{"formula": "AgCuAlIn3", "sg": "I212121, #24", "xc": "DFT-r2SCAN", "average nearest-neighbor distance around Al (CN = 10) [Å]": 2.974}